Q: What does PET-OMAD-S (machine-learned potential) give for tetragonal Cd2GaZr [I4/mmm] (at the lattice parameters of ZrGaTl2) (remark: without LO-TO splitting)?
A: The highest optical phonon frequency at Γ is 161 1/cm.

Q: What does HSE06 hybrid DFT give for cubic W2TaTi [F-43m] (remark: without LO-TO splitting)?
A: The highest optical phonon frequency at Γ is 264 1/cm.

Q: What does HSE06 hybrid DFT give for tetragonal ZnAgPd2 [P4/mmm] (remark: without LO-TO splitting)?
A: The highest optical phonon frequency at Γ is 206 1/cm.

Task: estimate the DFT (PBEsol) result for tetragonal ordered HgSn0.5Si0.5As2 [I-4] (remark: without LO-TO splitting).
Answer: highest optical phonon frequency at Γ 358 1/cm